DFT results

formula & space group & system & functional & remark & result \\
\hline
Cu(111) (clean surface) & - & H2O adsorbed on a full inhibitor layer of pyridine (bound by pyridine → C5H4N* + ½ H2; 4.7 per nm²), surface cell area 1.48 nm² & transition-state theory on optB88-vdW//r2SCAN+rVV10 & r2SCAN+rVV10 missed its lab check on layers' densities and losses & Arrhenius activation energy of molecular desorption (250 °C) 0.21 eV; log10 of the rate constant of molecular desorption in s⁻¹ (150 °C) 12.4; log10 of the rate constant of molecular desorption in s⁻¹ (250 °C) 12.8 \\
indium nitride & #186 & slip by 1/3[-1-123] on the (11-22) plane, slip between atomic layers separated by 1.14 Å & PBEsol on r2SCAN geometries & not checked against measurements & unstable stacking fault energy (relaxed only along the normal) 2173 mJ/m² \\
rutile-phase TiO₂ with 1 substitutional Si on the Ti sublattice per 8-formula-unit supercell & - & single-domain pseudomorphic (101) film on SnO₂, P1 symmetry, referred to the ideal rutile axes, at constant strain and 0 K & DFT-PBEsol & the same calculation in r2SCAN+rVV10 missed its lab check; the cell is polar, so this may be a frozen ferroelectric's response; r2SCAN+rVV10 missed a lab check of how strain shifts anatase's soft mode; undoped rutile TiO2 comes out much too soft & polarization induced by 1 MV/cm (normal to the film, in the softer sense) 4.47 μC/cm²; energy density stored at 1 MV/cm (normal to the film, in the softer sense) 2.23 J/cm³ \\
amorphous InGaZnO₄ cooled from the melt at 270 K/ps & - & O atom (bonded to 3 In and 1 Zn; 2.47 Å from the defect) at an O vacancy (charge +2; the missing O was bonded to 3 In and 1 Ga; nearest metals In at 2.2 Å, In at 2.3 Å, Ga at 2.3 Å, In at 2.7 Å and In at 3.4 Å) & DFT-r2SCAN & such values missed their lab check; a learned potential made the glass; the structure isn't a minimum in HSE06 & quadrupole coupling C_Q of ¹⁷O 2.89 MHz; field-gradient asymmetry η 0.18 \\
amorphous Al2O3 with 7.2 OH per nm² & - & reaction OH* + CF3COOH → O2CCF3* + H2O, 1.11 nm² cell & rev-vdW-DF2//r2SCAN+rVV10 & not checked against measurements; one patch of a glass that a learned potential made; the slab has a lower form & reaction energy (from the separated reactants to the adsorbed products) -1.18 eV; reaction energy (from the separated reactants to the separated products) 0.14 eV; desorption energy of the gaseous product 1.32 eV \\
amorphous 3:1:2 indium-gallium-zinc oxide & - & O atom (bonded to 2 In and 1 Zn; to 2 In and 2 Zn without the defect; 3.55 Å from the defect) at an O vacancy (charge +2; the missing O was bonded to 1 In and 2 Zn; nearest metals Zn at 2.2 Å, In at 2.6 Å, Zn at 2.9 Å, Zn at 3.2 Å and In at 3.2 Å) & HSE06 on r2SCAN geometries & such values missed their lab check; a learned potential made the glass; the sign means little, as η is near 1 & quadrupole coupling C_Q of ¹⁷O -2.89 MHz \\
gaseous c-C3H6 & - & name: cyclopropane & r2SCAN-D4//ωB97X-D3(BJ) & - & adiabatic ionization energy 9.53 eV \\
MoO₂Br₂(g) + 3 CH₃CH₂OH(g) → Mo(s) + 3 CH₃CHO(g) + 2 HBr(g) + 2 H₂O(g) & - & - & RPBE//rev-vdW-DF2 & this method missed its lab check, putting depositions too far uphill & electronic reaction energy 3.20 eV; reaction free energy with each gas at 1 bar (200 °C) 0.66 eV; reaction free energy with each gas at 1 bar (300 °C) 0.22 eV; reaction free energy with each gas at 1 bar (400 °C) -0.22 eV \\
amorphous SiO2 with 4.1 OH per nm² & - & reaction O-H* + Ta(NtBu)(NMe2)3 → O-Ta(NHtBu)(NMe2)3* (Ta(NtBu)(NMe2)3 = (tert-butylimido)tris(dimethylamido)tantalum), 1.45 nm² cell, gas at 10 Pa & transition-state theory on HSE06-D3(BJ)//r2SCAN+rVV10 & r2SCAN+rVV10 missed its lab check on sticking probabilities; no saddle was found; one patch of a glass that a learned potential made; the product can fall back, so it assumes a further step that takes 1 s; the reference surface relaxed to a lower form; the slab has a lower form & log10 of the net rate per site in s⁻¹, ignoring competing reactions (150 °C) 4.1; log10 of the net rate per site in s⁻¹, ignoring competing reactions (250 °C) 4.1; log10 of the net rate per site in s⁻¹, ignoring competing reactions (350 °C) 1.8; log10 of the net rate per site in s⁻¹, ignoring competing reactions (450 °C) -0.8 \\
2×1-reconstructed clean Ge(001) surface at −3.0% biaxial in-plane strain & - & reaction SiH4(g) → SiH3* + H* (dissociative adsorption) at the two atoms of one dimer (bare Ge and bare Ge), 2.41 nm² supercell & rev-vdW-DF2//r2SCAN+rVV10 & r2SCAN+rVV10 missed its lab check on barriers & activation barrier (from the adsorbed state) 0.74 eV; transition-state energy (relative to the separated reactants) 0.48 eV; reverse barrier 1.61 eV; overall barrier (largest rise from any state to a later one) 0.74 eV \\
gas-phase dissociation AsEt2⁺ → AsEt + C2H5⁺ & - & - & ωB97M-V//ωB97X-D3(BJ) & not checked against measurements & dissociation energy at 0 K 3.08 eV \\
amorphous Ta₂O₅ with a surface OH density of 4.7 nm⁻² & - & band of the bend of OH bonded to Ta (the 2nd highest in wavenumber of 3 such; 2 modes per cell), 1.3 nm² surface cell & rev-vdW-DF2 & not checked against measurements; one small patch, and a learned potential made the glass & infrared intensity (per cell, field normal to the surface) 96 km/mol \\
Sc-substituted wurtzite GaN (16.7% of all cation sites) with neighboring c-plane cation layers filled one by one & - & fully relaxed Ga₄₀Sc₈N₄₈ supercell & DFT-r2SCAN & not checked against measurements & electromechanical coupling kt² 1.9 % \\
β-Si3N4 & P63/m & Ti on Si's site next to a vacancy of N, charge -2, spin 1/2, on the N site with 3 Si at a mean 1.74 Å, about Cs symmetry, nucleus: Si with 4 N at 1.67 to 1.75 Å, 2.99 Å from the atom with the most spin, mean of 2 alike & PBEsol on HSE06 geometries & - & net spin on the atom (in its Voronoi cell) 0.003 electrons \\
the reaction CNH* → NH* + C* on Ru/Si-terminated CsCl-type RuSi(110) & - & - & RPBE//rev-vdW-DF2 & not checked against measurements & reaction energy (each species adsorbed separately) 0.83 eV \\
Al(CH₃)ClI_ads → Al(CH₃)I_ads + Cl_ads on aluminum-terminated theta-phase CuAl₂(001) & - & - & optB88-vdW//rev-vdW-DF2 & the same calculation in rev-vdW-DF2 missed its lab check & activation barrier from the adsorbed reactant 0.36 eV; energy of the transition state relative to the gas-phase reactant -1.55 eV \\
corundum-type gallium(III) oxide & - & - & HSE06 (partly with r2SCAN force constants) + 3- and 4-phonon and isotope scattering & not checked against measurements & mean phonon scattering rate at 300 K (1.5 THz) 46 ns⁻¹; mean phonon scattering rate at 300 K (2 THz) 83 ns⁻¹; mean phonon scattering rate at 300 K (3 THz) 220 ns⁻¹; mean phonon scattering rate at 300 K (4 THz) 430 ns⁻¹; mean phonon scattering rate at 300 K (6 THz) 470 ns⁻¹; mean phonon scattering rate at 300 K (8 THz) 980 ns⁻¹ \\
pair of neutral Zr and Sn atoms in vacuum & - & for the lowest-energy unrestricted determinant found & scalar-relativistic MP2 & less sure, as one determinant describes the pair poorly; unlike r2SCAN's & net number of unpaired spins (0.45 Å apart) 2 \\
Ru(0001) (clean surface) & - & reaction [I]* + HfCl4 → Cl* + [I]HfCl3 at a full inhibitor layer of iodoethane (bound by EtI → C2H4* + I* + ½ H2; 2.5 per nm²), cell footprint 1.57 nm², gas pressure set to 10 Pa & transition-state theory on rev-vdW-DF2//r2SCAN+rVV10 & not checked against measurements; no saddle was found; the products lie above the transition state; with estimated vibrations & log10 of the reaction probability per collision (250 °C) -12.2 \\
electron-attachment-induced cleavage of vapor-phase BBr₂I into neutral BBrI and the atomic bromine anion & - & - & CCSD(T)//ωB97X-D3(BJ) & not checked against measurements & thermochemical threshold energy at 0 K 0.88 eV \\
amorphous MoO3 with 4.1 OH per nm² (a model of molybdenum's native oxide) & - & reaction pyridine → C5H5N(H)* (in which the surface's O-H bond parts, with what it took from the surface in brackets), 1.46 nm² cell, gas at 10 Pa & transition-state theory on HSE06-D3(BJ)//r2SCAN+rVV10 & r2SCAN+rVV10 missed its lab check on sticking probabilities; no saddle was found; one patch of a glass that a learned potential made & log10 of the forward rate per site in s⁻¹, ignoring the reverse reaction (250 °C) 4.4 \\
reaction H₂O + Si(OH)₃(CH₂SiH₃) → SiH₃(CH₃) + Si(OH)₄ in aqueous solution & - & undissociated solutes at 1 mol L⁻¹ in pure water, no explicit solvent molecules & ωB97M-V/C-PCM//B3LYP-D4 & checked against only a few measurements & Gibbs energy of reaction at 25 °C -101.7 kJ/mol \\
reaction Rh(acac)(cod)* → Rh(CH3C(O)CHC(CH2)O)(cod)* + H* on Rh(111) precovered with 5.7 NH per nm² & - & 1.57 nm² cell, acac: acetylacetonate, cod: 1,5-cyclooctadiene & r2SCAN+rVV10//rev-vdW-DF2 & the same calculation in rev-vdW-DF2 missed its lab check on clean surfaces' barriers; any barrier to entering the layer is left out; the slab's lower magnetic state isn't used & energy of the transition state relative to the gas-phase reactant -0.70 eV \\
dangling bond of N3≡Ga• type near the SiO₂ interface with both polar faces of GaN & - & 0.7 Å into the GaN from interface 1, the Ga face, (0001), of GaN against SiO2, total charge 0, reaction: Ga• + H2 → Ga-H + H & DFT-r2SCAN & one path at one site in one model; the released atom ends up bonded, not free; not checked against measurements & reverse barrier 0.64 eV \\
atomic Cl adsorbed on Ni/Si-terminated NiSi(010) (axes b < a < c) & - & - & optB88-vdW//rev-vdW-DF2 & the same calculation in rev-vdW-DF2 missed its lab check & adsorption energy (negative if bound) -3.59 eV; formation energy (against HCl(g) and H2(g)) -1.38 eV \\
single layer of MoS₂ in which 2.9 S per nm² have been exchanged for F & - & reaction S(surface) + 1/2 F2(g) → F(surface) + 1/2 S2(g), 1.40 nm² supercell & HSE06//r2SCAN+rVV10 & not checked against measurements & mean reaction energy (from zero up to this coverage) 0.17 eV \\
amorphous Ga-Zn oxide (Ga:Zn = 1:5) & - & Zn atom (neighbours O at 1.95, 2.00, 2.01 and 2.02 Å; nearest metal Ga at 2.84 Å; 4.79 Å from the defect) at an O vacancy (charge +1; the missing O was bonded to 1 Ga and 2 Zn; nearest metals Ga at 1.7 Å, Zn at 1.9 Å, Zn at 2.3 Å, Zn at 3.3 Å and Zn at 3.6 Å) & LAK on r2SCAN geometries & not checked against measurements; a learned potential made the glass; the structure isn't a minimum in HSE06; the isotropic part lacks core polarization; this form is never the stable one in HSE06 & isotropic ⁶⁷Zn hyperfine coupling 9.2 MHz; principal ⁶⁷Zn hyperfine value (smallest in size) 8.3 MHz; principal ⁶⁷Zn hyperfine value (middle in size) 8.5 MHz; principal ⁶⁷Zn hyperfine value (largest in size) 10.7 MHz \\
silicon & - & native Si interstitial (Siᵢ), charge +1, spin 1/2, about C3v symmetry, nucleus: Si with 4 Si at 2.35 to 2.39 Å, 5.19 Å from the atom with the most spin & DD-PBE0 on HSE06 geometries & this charge is never the stable one & net spin on the atom (in its Voronoi cell) 0.015 electrons \\
monoclinic hafnia & #14 & complex of F on the O site and H at an interstitial site (F_O–Hᵢ), most stable geometry for each charge state & DD-r2SCAN & not checked against measurements & lowest principal value of the elastic dipole (positive if it expands the crystal) (charge -2, Fermi level at the valence band top) 2.4 eV; middle principal value of the elastic dipole (positive if it expands the crystal) (charge -2, Fermi level at the valence band top) 6.7 eV; highest principal value of the elastic dipole (positive if it expands the crystal) (charge -2, Fermi level at the valence band top) 17.5 eV \\
orthorhombic antipolar HfO₂ (space group No. 61, Pbca) containing lutetium on 6.25% and tantalum on 6.25% of its cation sites & - & 0 GPa, Hf₂₈Lu₂Ta₂O₆₄ quasirandom supercell, single configuration & r2SCAN+rVV10 & not checked against measurements & shortest edge of the pseudocubic cell 4.995 Å; middle edge of the pseudocubic cell 5.052 Å; longest edge of the pseudocubic cell 5.220 Å \\
ion-pair production in the gas phase (e + ZnHCl → ZnCl⁺ + H⁻ + e) & - & - & PBE0-D3(BJ)//ωB97X-D3(BJ) & not checked against measurements & thermochemical threshold energy at 0 K 11.63 eV \\
gas-phase dissociation GaMe2(NiPr2)⁻ → GaMe(NiPr2)⁻ + CH3 & - & - & ωB97M-V//ωB97X-D3(BJ) & not checked against measurements; the ion is at best metastable & dissociation energy at 0 K 1.77 eV \\